Computed values

CuAgAsP3 (P21/c) by AMSET without the carriers' screening of phonons (r2SCAN's bands fitted to HSE06's, with spin-orbit coupling) → peak power factor with holes at 600 K by AMSET along the best axis 84.4 μW/(cm K²), conductivity with 10¹⁹ holes per cm³ at 600 K by AMSET 86 S/cm, mobility with 10¹⁹ holes per cm³ at 600 K by AMSET 53 cm²/(V s)